Calculated properties

InGaZnO<sub>4</sub> in the R3m structure with 25% Ta occupancy of the Zn positions (dopant density 3.1×10²¹ cm⁻³), layered Ga/Zn ordering, periodically repeated neutral impurities of C<sub>s</sub> symmetry, r2SCAN lattice of the pure host crystal, spin-orbit coupling not included / r2SCAN (remark: not checked against measurements; another form is close in energy, and other methods may prefer it; the Fermi level is uncertain) / E<sub>F</sub> relative to the CB edge: 2.534 eV